Formula; Space group; Case; Functional; Result
monoclinic calcium monophosphide; C2/m, monoclinic; at the lattice parameters of BaP; DFT-r2SCAN; "mean distance to the nearest neighbour 2.633 Å; mean distance from the Ca site to its 8 nearest neighbours 3.377 Å"
Sr4ZnO5; I4; on the lattice of Ca4ZnO5; DFT-HSE06; "mean distance to the nearest neighbour 2.190 Å; mean distance from the Sr site to its 6 nearest neighbours 2.395 Å"
trigonal SnCd2S2Te; P3m1, trigonal; at the lattice parameters of Cd2ZnS2Te; DFT-r2SCAN; "mean distance to the nearest neighbour 2.515 Å; mean distance from the Sn site to its 4 nearest neighbours 2.712 Å"
orthorhombic yttrium tantalate; Cmc2_1, orthorhombic; at the lattice parameters of LaTaO4; DFT-HSE06; "mean distance to the nearest neighbour 2.009 Å; mean distance from the Y site to its 9 nearest neighbours 2.613 Å"